According to r2SCAN+rVV10, monoclinic MoWSnSe6 (space group No. 8) (in the SnWMoS6 lattice) has an average nearest-neighbor distance ⟨dNN⟩ of 2.532 Å and a mean radius of the first coordination shell around the selenium site of 2.558 Å.
According to r2SCAN+rVV10, orthorhombic ordered W0.25Mo0.75Te2 (space group No. 44) (+3% biaxial strain parallel to (010), zero out-of-plane strain) has an average nearest-neighbor distance ⟨dNN⟩ of 2.744 Å, a minimum distance from Mo to its nearest neighbors of 2.744 Å and a maximum distance from Mo to its first-shell neighbors of 2.748 Å.
At the r2SCAN+D3(BJ) level, monoclinic Bi2GaInS2 (space group No. 8) (+2.25% shear, axes [001] and [010]) shows an average nearest-neighbor distance ⟨dNN⟩ of 2.541 Å, a minimum distance from Ga to its nearest neighbors of 2.365 Å and a maximum distance from Ga to its first-shell neighbors of 2.694 Å.
At the DFT (r2SCAN) level, trigonal Al4In2AsSb5 (space group No. 156) (in the Ga2Al4AsSb5 lattice) shows an average nearest-neighbor distance ⟨dNN⟩ of 2.591 Å and an avg. NN distance at the In site (4 neighbors) of 2.719 Å.